Simulation summary

amorphous Nb67Ti20Pb13 oxide; r2SCAN meta-GGA (remark: a learned potential made the glass); static dielectric constant 22.654
a-B61C21N18 (ρ = 2.033 g/cm³); r²SCAN+rVV10 (remark: a learned potential made the glass); harmonic heat capacity (100 K) 0.185 J/(g K); harmonic heat capacity (150 K) 0.382 J/(g K); harmonic heat capacity (200 K) 0.594 J/(g K); harmonic heat capacity (250 K) 0.799 J/(g K); harmonic heat capacity (300 K) 0.984 J/(g K); harmonic heat capacity (400 K) 1.28 J/(g K)